First-principles data

compound  case  method  remark  result
an O vacancy near the interface of amorphous HfO2 on amorphous In3GaZn2O8  5.5 Å into the amorphous HfO2 from interface 2, at a site bonded to 3 Hf  HSE06  one site in one model; one charge is only metastable; not converged with the cell's size; a lower structure may be missing; this method missed its lab check  ε(+2/0) − E_VBM, a-In₃GaZn₂O₈ 4.14 eV; separation between the amorphous In₃GaZn₂O₈ conduction-band edge and the +2/0 trap level, E_C − E_t -1.88 eV; ε(+2/0) − E_VBM, a-HfO₂ 4.05 eV; separation between the amorphous HfO₂ conduction-band edge and the +2/0 trap level, E_C − E_t 1.50 eV
O vacancy with 2 N in place of 2 O beside it near the interface of amorphous Al₂O₃ on amorphous In₃GaZn₂O₈  a-In₃GaZn₂O₈ side of interface 1, d = 0.4 Å  HISS  one site in one model; a metastable level in HSE06; includes a wider rearrangement of the stack; a broken-symmetry spin state; the same calculation in HSE06 missed its lab check  ε(+3/+2) − E_VBM, a-In₃GaZn₂O₈ 2.19 eV; ε(+2/+1) − E_VBM, a-In₃GaZn₂O₈ 1.93 eV